{"compound": "Lu12AuTa3O28", "space_group": "P2, monoclinic", "method": "r2SCANh", "calculated Eg (with SOC) [eV]": 2.03, "ρ [g/cm3]": 9.63, "energy relative to competing phases [meV per atom]": 104}
{"compound": "titanium sulfide Ti15S28", "space_group": "P321, trigonal", "system": "(0001)-oriented surface", "method": "r2SCAN+rVV10", "E_vac − EF [eV]": 5.66}
{"compound": "silver magnesium aluminum selenide AgMg2AlSe4", "space_group": "I-42m, tetragonal", "method": "r2SCAN+rVV10", "E_form [eV/atom]": -1.08}
{"compound": "WMnYNaO6", "space_group": "P2_1, monoclinic", "method": "DFT-HSE06", "calculated direct gap Eg^dir [eV]": 3.55, "ρ [g/cm3]": 6.25, "energy relative to competing phases [meV per atom]": -1}
{"compound": "Zn2Be8Se7S3", "space_group": "P1", "method": "r2SCAN+rVV10", "modulus of rigidity (G) [GPa]": 53, "elastic modulus (E) [GPa]": 131}
{"compound": "cadmium indium sulfide CdIn2S4", "space_group": "Fd-3m, cubic", "method": "a learned potential, on slabs that it relaxed and DFT didn't", "⟨γ⟩_Wulff (MLIP-relaxed slabs, not DFT-relaxed) [J/m²]": 0.70, "percentage area of the dominant form in the equilibrium habit, from slabs optimised with a machine-learned interatomic potential and not DFT [%]": 59, "Wulff shape flatness (MLIP-relaxed slabs, no DFT relaxation)": 1, "equilibrium morphology elongation (slabs optimised with an ML potential, not with DFT)": 1, "Wulff shape sphericity (MLIP-relaxed slabs, no DFT relaxation)": 0.97}
{"compound": "strontium titanium oxide SrTi3O7", "space_group": "Cm, monoclinic", "method": "DFT-r2SCAN", "E_form [eV/atom]": -3.35}
{"compound": "As4Se3S3", "space_group": "Cm", "system": "(20-1) surface", "method": "r2SCAN+rVV10", "surface energy per unit area [J/m²]": 0.31}
{"compound": "Sc3SiB6", "space_group": "Imma, orthorhombic", "method": "DFT-r2SCAN", "ρ [g/cm3]": 3.48, "energy relative to competing phases [meV per atom]": 71, "E_coh [eV/atom]": 6.13, "electronic density of states at the Fermi level N(EF) [per eV per atom]": 0.30}
{"compound": "Tl2GeO3(3 1 0) surface", "space_group": "Cmc2_1, orthorhombic", "method": "DFT-r2SCAN", "surface energy per unit area [J/m²]": 0.11}
{"compound": "WAs2Te2", "space_group": "P3m1, trigonal", "method": "DFT-HSE06", "calculated direct gap Eg^dir [eV]": 1.38, "calculated Eg (with SOC) [eV]": 0.90}
{"compound": "La2PbBi", "space_group": "I41/amd", "method": "r2SCAN+rVV10", "compression modulus [GPa]": 54}
{"compound": "potassium yttrium copper sulfide KY2CuS4", "space_group": "Cmcm, orthorhombic", "method": "DFT-r2SCAN", "modulus of rigidity (G) [GPa]": 35, "elastic modulus (E) [GPa]": 87}
{"compound": "calcium scandium nitride Ca2Sc8N9", "space_group": "R-3m, rhombohedral", "system": "He(i)", "method": "DFT-r2SCAN", "net cell magnetic moment change ΔM for one added He atom [μ_B]": 0.00}
{"compound": "ScMg5 intermetallic", "space_group": "Cmmm, orthorhombic", "system": "H(i)", "method": "DFT-r2SCAN", "net cell magnetic moment change ΔM for one added H atom [μ_B]": 0.00}
{"compound": "Ta2SiTe4", "space_group": "P2_1/c, monoclinic", "method": "DFT-HSE06", "calculated direct gap Eg^dir [eV]": 0.67, "calculated Eg (with SOC) [eV]": 0.20}